Simulation summary

With vdW-DF-cx, we obtain for Na3LiS4 (space group P-3m1) (+1.2% biaxial strain in the (0001) plane) an average electron effective mass of 0.79 m_e.
Calculations on cubic perovskite calcium hafnate (space group Pm-3m) with r²SCAN yield an average electron effective mass of 0.51 m_e.
Calculations on KBiSn2O6 (space group Amm2) (-1% uniaxial strain along [010]) with GGA-PBE yield an average electron effective mass of 0.31 m_e.
Calculations on silicon carbide (SiC) (space group P-6m2) (uniaxially strained by -2% along [1-100]) with rev-vdW-DF2 yield an average electron effective mass of 0.38 m_e. When unstrained SiC (phase not stated) is measured, the electron mass is 0.6 m_e (mean value).